{"formula": "gaseous Se(iPr)", "case": "name: isopropylselenium", "xc": "B2GP-PLYP-D3(BJ)//ωB97X-D3(BJ)", "remark": "not checked against measurements", "vertical ionization potential [eV]": 8.55, "IE_ad [eV]": 8.49, "EA_v [eV]": 1.75, "EA_ad [eV]": 1.81, "VDE (anion) [eV]": 1.83}
{"formula": "the aqueous cleavage of the Ga-P bond of GaCl2(H2O)-PH2 (a cluster model of GaP) by HCl", "case": "3 further explicit waters, etchant at 1 mol/L, its parts already together, a path on which the metal first binds the new group", "xc": "r2SCAN-D4/SMD//B3LYP-D4", "remark": "this method missed its lab check; in ωB97M-V/SMD it lies below a neighboring minimum, so is no barrier from that side; includes the metal's uptake of water; the metal may hold too few waters", "ΔG(TS3, Ga–P cleavage) vs. separated reactants at 25 °C [kJ mol⁻¹]": -13.1}
{"formula": "surface step CHCHCHCHCHCHO* + O* → CHCHCHCHCHCO* + OH* on the (111) face of rhodium", "xc": "optB88-vdW//rev-vdW-DF2", "remark": "the same calculation in rev-vdW-DF2 missed its lab check", "activation barrier with respect to the separately adsorbed reactants [eV]": 1.51}
{"formula": "gas-phase reaction Zr(N(CH3)2)3Cp → Zr(CH3NCH2)(N(CH3)2)Cp + HN(CH3)2", "xc": "transition-state theory on PBE0-D3(BJ) with Lindemann falloff", "remark": "the same calculation in ωB97M-V missed its lab check on main-group rates; the saddle lies below the separated products", "log₁₀ of the unimolecular rate constant k_uni (s⁻¹) at 300 °C in 100 Pa of N2": 0.6}